First-principles data

[one-shot HSE06 on r2SCAN+rVV10 orbitals and geometries] a free-standing (100) film of 6 cation layers cut from antipolar orthorhombic (Pbca) ZrO2, indexed on a 10.1 × 5.3 × 5.1 Å cell, with 1 × (O replaced by NH) on each face per 27 Å² cell (remark: this method missed its lab check; sensitive to the arrangement of H; the k-mesh can miss a band edge): bulk-referenced ionization potential (average of the two surfaces) = 7.69 eV